## the reaction CH3CHCH2* → CH3CHCH* + H* on Mo(110)
RPBE//rev-vdW-DF2 results
remark: not checked against measurements
reaction energy (each species adsorbed separately): -0.47 eV

## gaseous MoI2⁻, sextet, anion of: molybdenum diiodide
ωB97X-D3(BJ) results
zero-point energy: 0.028 eV

## the aqueous cleavage of the Si-O bond of Si(CH3)3-OSiH3 (a cluster model of a low-k organosilicate) by HCl, 3 further explicit waters, etchant at 1 mol/L, its parts already together, direct path with no adduct
ωB97M-V/C-PCM//B3LYP-D4 results
remark: this method missed its lab check
Gibbs energy of the reactant complex relative to the separated reactants (25 °C): 28.7 kJ/mol
Gibbs energy of the transition state relative to the separated reactants (Si-Cl forms, Si-O breaks and 2 H transfers, 25 °C): 86.8 kJ/mol
Gibbs energy of the product complex relative to the separated reactants (25 °C): 49.9 kJ/mol

## CH<sub>3</sub>C(C)CH<sub>3</sub>* + O* -> CH<sub>3</sub>C(C)CH<sub>2</sub>* + OH* on W (110)
harmonic transition-state theory on RPBE//rev-vdW-DF2 results
log10 of the forward rate constant in s⁻¹ (200 °C, per site at unit coverages): 0.5
log10 of the forward rate constant in s⁻¹ (300 °C, per site at unit coverages): 2.7
log10 of the forward rate constant in s⁻¹ (400 °C, per site at unit coverages): 4.3
log10 of the backward rate constant in s⁻¹ (300 °C, per site at unit coverages): 9.9

## Si-terminated fluorite CoSi2(111) roughened by a compact island of about half a monolayer of its own atoms, cut with its top layer 0.77 Å above the next (Co) layer, 147 Å² surface cell
r2SCAN + Boltzmann transport results
remark: this method missed its lab check on pure metals
diffuseness 1 - p of electron scattering (share of drift momentum lost, 0 if specular): 0.752
added resistivity times thickness per surface of a thick film: 14.20 μΩ cm nm

## the gas-phase dissociation Ta(NEt)Br3 → Ta(NEt)Br2 + Br
PBE0-D3(BJ)//ωB97X-D3(BJ) results
remark: not checked against measurements
bond dissociation energy at 0 K: 4.25 eV

## H at an interstitial site in amorphous In-Ga-Zn oxide (In:Ga:Zn = 1:4:1 at. ratio)
HISS results
remark: a learned potential made the glass; not checked against measurements; in r2SCAN it would probably ionise first at some sites
standard deviation over sites of the lowest single-hop barrier (charge -1, H moves among the metals): 0.46 eV

## diamond cubic silicon (Fd-3m, cubic), antimony on a lattice site complexed with zinc on a lattice site, spin-1/2 center with charge 0, near-Cs symmetry
HSE06 results
remark: probably depends on the cell's size
net spin on all the Sb atoms: 0.00 electrons
net spin on all the Si atoms: 0.88 electrons
net spin on all the Zn atoms: 0.12 electrons

## gas-phase reaction Cu(dmap) + H2O → Cu(OH) + Hdmap, dmap: 1-dimethylamino-2-propoxo
transition-state theory on ωB97M-V//PBE0-D3(BJ) results
remark: not checked against measurements; the saddle lies below the separated products; unsure, as CCSD(T) disagrees; the reactants first form a complex; the barrier from the reactants' complex may be much higher
log10 of the rate per molecule in s⁻¹ under 100 Pa of the co-reactant (200 °C): 3.0
log10 of the rate per molecule in s⁻¹ under 100 Pa of the co-reactant (300 °C): 3.8
log10 of the rate per molecule in s⁻¹ under 100 Pa of the co-reactant (400 °C): 4.4

## Heusler InNi<sub>2</sub>Mg, at the r2SCAN equilibrium geometry
HSE06 results
mean Fermi velocity: 9.24 ×10⁵ m/s

## wurtzite AlN with Sc on 8.33% of the cation sites, (0001) film at 0% biaxial strain, one quasi-random Al44Sc4N48 cell
r2SCAN+rVV10 results
remark: not checked against measurements
static permittivity perpendicular to c (at fixed strain): 8.18
static permittivity along c (at fixed strain): 9.98

## wurtzite-type GaN with antimony substituted on 4.17% of the cation sites, zero stress, one Ga<sub>46</sub>Sb<sub>2</sub>N<sub>48</sub> special quasirandom structure (SQS), single-domain
r2SCAN results
remark: not checked against measurements; functionals disagree widely
piezoelectric constant e33: 0.21 C/m²

## a-In–Ga–Zn–O with cation ratio In:Ga:Zn = 4:2:3, Zn atom (with a share of the trapped electrons; neighbours O at 1.92, 2.01 and 2.09 Å; nearest metal In at 2.65 Å; 4.87 Å from the defect) at interstitial H (charge -1; as a hydroxyl; nearest metals In at 2.6 Å, In at 2.8 Å, Zn at 2.8 Å, In at 2.9 Å and Zn at 3.0 Å)
r2SCAN results
remark: such values missed their lab check; a learned potential made the glass; it may ionize in a larger cell; metals trap two of the electrons, and in HSE06 such forms are almost never as stable as charge +1
quadrupole coupling C_Q of ⁶⁷Zn: -17.9 MHz
field-gradient asymmetry η: 0.65

## supported Rh_3 cluster on a single layer of MoSe<sub>2</sub>, adsorbed without reacting with the surface
rev-vdW-DF2 results
remark: the same calculation in r2SCAN+rVV10 missed its lab check; rests on an intact structure that is metastable against reacting with the surface
energy of the heaped or upright form less the flat-lying form: 0.17 eV

## gaseous Ni(OH)2, name: dihydroxonickel
B2GP-PLYP-D3(BJ)//ωB97X-D3(BJ) results
remark: not checked against measurements; spin-contaminated
vertical electron affinity: 1.27 eV
adiabatic electron affinity: 1.58 eV
anion vertical detachment energy: 1.76 eV

## TiI<sub>2</sub>* decomposition to TiI* + I* on the Si termination of C49-TiSi<sub>2</sub>(021) in the a < c < b cell setting
rev-vdW-DF2 results
remark: this method missed its lab check
activation barrier from the adsorbed reactant: 0.41 eV